Computed values

1. GaN:Sn (P63mc, [Sn] = 1.2×10²¹ cm⁻³, 2.78% of N sites), periodic neutral impurities, r2SCAN lattice of the undoped host, spin-orbit coupling neglected: HSE06 on r²SCAN geometries (remark: not checked against measurements) calculated mean energy of the second-lowest majority-spin Sn p level in the gap (above the valence band edge) 1.41 eV, calculated bottom of the second-lowest majority-spin Sn p level in the gap (above the valence band edge) 1.35 eV, calculated top of the second-lowest majority-spin Sn p level in the gap (above the valence band edge) 1.43 eV, filling of the second-lowest majority-spin Sn p level in the gap 100 %, share on Sn of the second-lowest majority-spin Sn p level in the gap 35 %